Compound	Functional	Formation energy from the elements [eV per atom]
cubic perovskite GeO3Sr	RPA@r2SCAN	-2.49